HfSnO4 (space group P-3m1), Cl-on-O substitution (next to 3 Sn), 1 in every 16 substituted by PBE+D3(BJ) → substitution energy 2.2 eV